Simulation summary

| Compound | Space group | Functional | Result |
|---|---|---|---|
| CrSe | P4/nmm | r2SCAN | net moment 0.0 μB/atom |
| Na3GaGeO5 | P21/c | r2SCANh | energy of formation -2.0 eV/atom |